dicopper tin trisulfide(110) surface in Cmc2$_1$, 11.4 Å thick film
functional: MACE-MPA-0+D3(BJ) (machine-learned potential)
surface energy: 0.71 J/m2

C2 Ta1 W1(11-20) surface in P-6m2, 5.9 Å thick film
functional: SOGGA
remark: doubtful: it includes the strain energy of another functional's geometry
surface energy: 3.60 J/m2

trimagnesium dibismuthide(0001) surface in R-3c, 17.2 Å thick film
functional: LAK
remark: doubtful: it includes the strain energy of another functional's geometry
surface energy: 0.33 J/m2

Mg2Pb3S4Se in R-3m, (11-20) surface, 4.0 Å film
functional: r2SCAN meta-GGA
surface energy: 0.22 J/m2

CoPt2Cu2 in R3m, (11-20) surface, 5.3 Å film
functional: MACE-MPA-0 (machine-learned potential)
surface energy: 1.80 J/m2

Hg3 Sr1(0001) surface in P6$_3$/mmc, 7.6 Å thick film
functional: r2SCAN meta-GGA
surface energy: 0.53 J/m2

Cl4 K1 Tl1(101) surface in I4$_1$/a, 12.6 Å thick film
functional: r2SCAN meta-GGA
surface energy: 0.14 J/m2

alpha-elemental boron(10-11) surface, 4.0 Å thick film
functional: DFT-LDA
surface energy: 2.60 J/m2

C1 Mo2 Pt1(10-10) surface in P-3m1, 7.5 Å thick film
functional: DFT-LDA
remark: doubtful: it includes the strain energy of another functional's geometry
surface energy: 2.49 J/m2

Mo2 V1(001) surface in I4/mmm, 18.4 Å thick film
functional: rev-vdW-DF2
remark: doubtful: it includes the strain energy of another functional's geometry
surface energy: 3.81 J/m2

Ag1 Ca1 Sr1(110) surface in C2/m, 12.1 Å thick film
functional: PET-MAD-S 1.6 (machine-learned potential)
surface energy: 0.66 J/m2

Mn4 Mo1 V5(110) surface in P4/mmm, 8.1 Å thick film
functional: r2SCAN+rVV10
surface energy: 3.52 J/m2

rutile titanium(IV) oxide(001) surface in P4$_2$/mnm, 5.9 Å thick film
functional: r2SCAN meta-GGA
surface energy: 1.26 J/m2
experiment: TiO2 (rutile, P42/mnm): mean surface energy = 2.2 J/m² (calorimetry)

Br3 Cl1 Pd1 Tl2(010) surface in Amm2, 20.2 Å thick film
functional: r2SCAN+SOC
remark: doubtful: it includes the strain energy of another functional's geometry
surface energy: 0.17 J/m2

Ba1 Li1 P1(11-20) surface in P-6m2, 4.4 Å thick film
functional: WC
surface energy: 0.63 J/m2

Cd3 Mg2 Se2 Te3(100) surface in Imm2, 4.5 Å thick film
functional: r2SCAN meta-GGA
surface energy: 0.29 J/m2

rock-salt plutonium antimonide(001) surface, 15.4 Å thick film
functional: WC
remark: doubtful: it includes the strain energy of another functional's geometry
surface energy: 0.74 J/m2

Hf2 In3 Zr1(010) surface in Cmmm, 19.7 Å thick film
functional: r2SCAN+SOC
surface energy: 1.43 J/m2

calcium metastannate(100) surface in Pnma, 8.5 Å thick film
functional: DFT-LDA
remark: doubtful: it includes the strain energy of another functional's geometry
surface energy: 1.57 J/m2

Ag2CuSnSe4 in I-42m, (100) surface, 5.7 Å film
functional: BEEF-vdW
remark: doubtful: it includes the strain energy of another functional's geometry
surface energy: 0.43 J/m2

Li1 Na1 Te1(100) surface in P4/nmm, 6.7 Å thick film
functional: HSE06 hybrid DFT
surface energy: 0.41 J/m2

Ag3 La4 Pd1(110) surface in P4/mmm, 5.3 Å thick film
functional: r2SCAN meta-GGA
surface energy: 0.79 J/m2

Ba1 Cu2 Hf1 Se4(010) surface in I222, 11.5 Å thick film
functional: r2SCAN meta-GGA
surface energy: 0.19 J/m2

VPd in Pnma, (100) surface, 9.2 Å film
functional: SevenNet-l3i5 (machine-learned potential)
surface energy: 1.39 J/m2

Ca1 Zn1(110) surface in Pm-3m, 15.3 Å thick film
functional: rev-vdW-DF2
remark: doubtful: it includes the strain energy of another functional's geometry
surface energy: 0.79 J/m2

Fe1 Pt6 V2(10-10) surface in P-62m, 6.4 Å thick film
functional: r2SCAN meta-GGA
remark: not the ground state
surface energy: 2.14 J/m2

P1 Pd1 Sc1(001) surface in Pnma, 7.4 Å thick film
functional: HISS
remark: doubtful: it includes the strain energy of another functional's geometry
surface energy: 1.95 J/m2

ordered Mg$_{0.5}$Cd$_{0.5}$Te(110) surface in Pmc2$_1$, 15.8 Å thick film
functional: BLYP+D3(BJ)
remark: doubtful: it includes the strain energy of another functional's geometry
surface energy: 0.51 J/m2

Cu2 Mg1 Se4 Sn1(010) surface in Pmn2$_1$, 14.0 Å thick film
functional: r2SCAN meta-GGA
surface energy: 0.59 J/m2

VNbO4 in I41/a, (001) surface, 10.1 Å film
functional: PET-OMat-S (machine-learned potential)
remark: doubtful: the cells may differ in a second way, such as a distortion that only some of them made, so their differences needn't come from the stated change
surface energy: 0.31 J/m2

Co4 Fe1 Ni7(001) surface in P-1, 12.0 Å thick film
functional: SevenNet-0 (machine-learned potential)
surface energy: 1.67 J/m2

Ge1 Hf1 Ta1(001) surface in P4/nmm, 22.2 Å thick film
functional: HSE06 hybrid DFT
remark: doubtful: it includes the strain energy of another functional's geometry
surface energy: 2.32 J/m2